[r2SCAN] TiRu3 (Pm-3m, No. 221): volume = 14.0 Å³/atom
[r2SCAN] cuprite Cu2O, under uniaxial strain of +0.75% in the [111] direction: lowest optical phonon at the zone centre (negative if imaginary) = 71.65 cm⁻¹
[M06-SX] CsRbLi2Se2 (P4mm): computed smallest direct gap = 3.440 eV
[r2SCAN] Zr3Pt2RhZn3 (P-62m, No. 189): density of states within about 0.2 eV of the Fermi level = 0.644 states/eV per atom